Calculated properties

RPBE at r2SCAN's lattice predicts that interstitial F in Si (q = +1, point group C2) has a F–Si separation averaged over 2 neighbours of the defect's fluorine atom (64-site supercell, single-k-point sampling) of 1.779 Å.